Calculated properties

r2SCAN+rVV10 gives ZrVW in Imma, orthorhombic a mass density of 10.42 g/cc, an energy relative to the most stable decomposition products of 12 meV/atom, a cohesive energy of the solid of 6.50 eV/atom and a density of states at the Fermi level of 1.16 per eV per atom.

r²SCAN gives CaCu2Ga2 in P4/nmm, tetragonal a mass density of 5.85 g/cc, an energy relative to the most stable decomposition products of 22 meV/atom, a cohesive energy of the solid of 3.45 eV/atom and a density of states at the Fermi level of 0.43 per eV per atom.

revTPSS gives TaCuGa2 in P4/mmm a mass density of 11.12 g/cc and a density of states at the Fermi level of 0.21 per eV per atom.

r²SCAN gives Tc2Fe7 in P-3m1, trigonal a mass density of 8.87 g/cc, an energy relative to the most stable decomposition products of 89 meV/atom, a cohesive energy of the solid of 4.93 eV/atom and a density of states at the Fermi level of 0.56 per eV per atom.

r²SCAN gives Sc2SnO in Pnma a mass density of 4.79 g/cc, an energy relative to the most stable decomposition products of 94 meV/atom, a cohesive energy of the solid of 5.48 eV/atom and a density of states at the Fermi level of 0.30 per eV per atom.

r²SCAN predicts that Li4Ag4In in P-3m1, trigonal has a mass density of 6.49 g/cc, an energy relative to the most stable decomposition products of 34 meV/atom, a cohesive energy of the solid of 2.43 eV/atom and a density of states at the Fermi level of 0.31 per eV per atom.

r²SCAN predicts that VSi in R-3m has a mass density of 4.48 g/cc, a cohesive energy of the solid of 4.67 eV/atom and a density of states at the Fermi level of 0.572 per eV per atom.

r2SCAN+rVV10 predicts that InNbS2 in P-6m2, hexagonal has a mass density of 5.53 g/cc, an energy relative to the most stable decomposition products of -22 meV/atom, a cohesive energy of the solid of 4.95 eV/atom and a density of states at the Fermi level of 0.35 per eV per atom.